Calculated properties

formula, system, method, remark, result
"Pca2₁ Hf0.5Zr0.5O2 with 6.25% Y on cation sites, compensated by vacancies on 1.56% of O sites", "(001) film, 0% biaxial strain, one Hf15Zr15Y2O63 SQS", DFT (LDA), not checked against measurements, "average clamped static dielectric constant 22.8; through-thickness static dielectric constant at fixed strain 24.2; ⟨ε_∞⟩ 5.24; static dielectric tensor component ε_11 at fixed strain, with 1 along the long axis a 19.9; low-frequency dielectric constant along [010], clamped cell 24.4; κ along the polar axis c (static, fixed strain) 24.2"
rutile TiO2/SnO2 (001) superlattice, "single-domain P-421m phase at 0 K, repeating sequence of 2 and 2 cation layers, strain clamped at the stress-free state, undistorted rutile axes with a ≤ b", DFT (LDA), the same calculation in r2SCAN+rVV10 missed its lab check; undoped rutile TiO2 comes out much too soft, isotropic average of the static dielectric tensor 55.4; out-of-plane static relative permittivity 24.8; static dielectric constant ε_0 in the a direction 70.8; static permittivity ε_b 70.8; zero-frequency relative permittivity for E ∥ c 24.8